OH-terminated m-HfO₂(1̄11) (terminal OH: 2.3 nm⁻², bridging OH: 2.3 nm⁻²), Hf atom (in C11H13Hf; bonded to 11 C, and to O of the surface) of the adsorbed product of the step O-H* + HfCp2Me2 → O-Hf(C5H5)2Me* + CH4, at a coverage of 0.76/nm²
functional: r2SCAN ΔSCF on r2SCAN+rVV10 geometries
remark: its lab check passed, but had no case like this; the product may have lower forms; less sure for a transition metal in a compound
XPS chemical shift of Hf 4f7/2 from the substrate component: -0.65 eV
Hf 4f7/2 BE shift from the substrate line (initial-state part only): -0.52 eV
final-state (screening) contribution to the Hf 4f7/2 binding energy shift from the substrate line: -0.13 eV